First-principles data

Formula & Symmetry & System & Method & Density of states N(E) averaged over approximately E$_F$ ± 0.2 eV [states/eV per atom] & Elastic strain energy [meV/atom] & Stress along the uniaxial loading direction (positive for tension) [GPa] \\
\hline
rhombohedral Y$_2$Ni$_3$PCl & R3m & -1% uniaxial strain along [0001] & PBE & 0.508 & 0.218 & -0.328 \\